CaTaN2 (R-3m), (10-10) surface, 9.1 Å film | DFT (r2SCAN) | mean nearest-neighbour distance: 2.090 Å | distance between the top and bottom atomic planes of the slab: 8.512 Å | shortest interatomic contact: 1.810 Å
BaLi₂MnO₈V₂ (P-3, No. 147), Va_O⁰ (4-fold site), 42-atom host supercell, chemical potentials taken from the elemental phases | r²SCAN+rVV10 (remark: doubtful: it includes the strain energy of another functional's geometry) | formation energy: 5.7 eV
Zr2WMo3 (R-3m) | DFT-PBEsol | average DOS within approximately ±0.4 eV of the Fermi level: 0.593 states/eV per atom
AlAu₂CaGa (P4/nmm, No. 129), Vac_Al⁰, cell size N_atoms = 30 | DFT (r2SCAN) | avg. 1NN radial relaxation around the defect (+ outward, − inward): 0.000 Å | largest displacement magnitude among host-lattice atoms: 0.106 Å
Al₇CdIn₆Mg₂Sr₄ (P-42m, No. 111), far configuration | DFT (r2SCAN) | average DOS within approximately ±0.4 eV of the Fermi level: 0.258 states/eV per atom
Al₆Ge₅ (R-3c, No. 167), Zn_Al, 1 in every 24 substituted | DFT (r2SCAN) | substitution energy E_sub: 0.4 eV
AuBi, (110)-oriented slab, approx. thickness 10 Å, Cu instead of the outermost Au | hybrid DFT (HSE06) | computed band gap Eg: 0.0 eV
SrAuAs (P-6m2), neutral O interstitial, 36-atom cell, from the pure elements | SOGGA (remark: doubtful: it includes the strain energy of another functional's geometry) | formation energy: -2.4 eV
(11-20) BMg surface (R-3m, No. 166), thickness t = 4.7 Å | WC | workfunction: 3.9 eV
Cu₂GaPt₅ (Pbam, No. 55) | r²SCAN+SOC | average DOS within approximately ±0.4 eV of the Fermi level: 0.606 states/eV per atom
Al₄AsGa₃P₆ (R3m, No. 160) | hybrid DFT (HSE06) | computed widest DOS gap near the Fermi level EF: 1.782 eV | computed HOMO-LUMO energy gap ΔEHL: 1.782 eV
(110) B2 RuV surface (Pm-3m, No. 221), thickness t = 8.4 Å | r²SCAN+SOC | workfunction: 4.7 eV